Simulation summary

DFT (r2SCAN) predicts that orthorhombic GaLaO3 (#62) (at 300 K) has a 50% quantile of the κL-weighted phonon frequency distribution of 60 cm-1 and a 90% quantile of the κL-weighted phonon frequency distribution of 309 cm-1.
r2SCAN+rVV10 gives Cd4SeS3 (#31) (at 300 K) a 50% quantile of the κL-weighted phonon frequency distribution of 29 cm-1 and a 90% quantile of the κL-weighted phonon frequency distribution of 64 cm-1.